First-principles data

Calculations on Sc$_2$InN$_3$(10$\bar{1}$0) surface in P$\bar{3}$m1 (11.3 Å thick) with GGA-PBEsol yield an ionization energy of 3.79 eV.

Calculations on ordered In$_{0.8}$Al$_{0.2}$P in R3m with GGA-PBE yield a volume of 25.3 Å³/atom.

Calculations on a neutral hydrogen interstitial defect (H$_{\mathrm{i}}$) in cuprite copper(I) oxide (24-atom cell, O-rich growth conditions) with SevenNet-l3i5 (machine-learned potential) yield a defect formation energy of 1.03 eV.

Calculations on the (010) surface of ZrNiSi2 in Pmn21 (11.3 Å film) with DFT-LDA yield a surface energy of 2.43 J/m2.